DFT results

According to r²SCAN+rVV10, I4/mmm NbPd3(112) on Pmc21 AlInN2(010) [wurtzite (10-10)] has a shortest film–substrate distance of 1.98 angstrom and an interface dipole potential of 1.07 eV.

According to r²SCAN+rVV10, Fddd SrN6(001) covered by P6_3/mmc Dy(10-10) has a shortest film–substrate distance of 2.14 angstrom and an interface dipole potential of 0.936 eV.

At the r²SCAN+rVV10 level, Ima2 Ca2Ga2O5(010) covered by Fm-3m Pd(111) shows a shortest film–substrate distance of 1.96 angstrom and an interface dipole potential of 0.462 eV.

According to r²SCAN+rVV10, P63/mmc NiAs(10-10) on Fm-3m BaS(100) has a shortest film–substrate distance of 2.44 angstrom and an interface dipole potential of 1.63 eV.

At the r²SCAN+rVV10 level, R-3m RbTbS2(10-14) covered by Fm-3m Al(111) shows a shortest film–substrate distance of 2.36 angstrom and an interface dipole potential of 1.24 eV.

At the r²SCAN+rVV10 level, P6/mmm YSi2(10-10) on Pnnm CaCl2(100) shows a shortest film–substrate distance of 2.77 angstrom and an interface dipole potential of -0.666 eV.

At the r²SCAN+rVV10 level, P-3m1 CaCd2P2(0001) covered by Fd-3m C(111) shows a shortest film–substrate distance of 2.01 angstrom.

At the r²SCAN+rVV10 level, F-43m ZnS(100) covered by I4/mmm NbGa3(001) shows a shortest film–substrate distance of 2.62 angstrom and an interface dipole potential of 0.196 eV.

At the r²SCAN+rVV10 level, Fd-3m Si(111) covered by I23 Bi12GeO20(110) shows a shortest film–substrate distance of 1.65 angstrom.

At the r²SCAN+rVV10 level, P4/nmm BiOF(001) covered by R-3m Y2C(0001), coincidence cell 2 shows a shortest film–substrate distance of 2.30 angstrom and an interface dipole potential of -0.299 eV.

According to r²SCAN+rVV10, R-3c Zr3O(10-11) on Pnma GeSe(001) has a shortest film–substrate distance of 2.48 angstrom and an interface dipole potential of -1.11 eV.

According to r²SCAN+rVV10, I4_1/a BaWO4(101) covered by Pm-3m HoTl(110) has a shortest film–substrate distance of 2.12 angstrom and an interface dipole potential of 2.62 eV.

According to r²SCAN+rVV10, Pnma YFeO3(110) covered by P6_3/mmc Ti2AlC(0001) has a shortest film–substrate distance of 1.94 angstrom.

According to r²SCAN+rVV10, Fm-3m KH(100) covered by C2/c Cu6Sn5(110) has a shortest film–substrate distance of 1.61 angstrom and an interface dipole potential of 3.06 eV.

According to r²SCAN+rVV10, Fd-3m C(111) on P21/c Mg3P2O8(011) has a shortest film–substrate distance of 1.42 angstrom.

At the r²SCAN+rVV10 level, P-3m1 SrMg2Sb2(0001) on Pn-3m SiC2N4(111) shows a shortest film–substrate distance of 2.13 angstrom.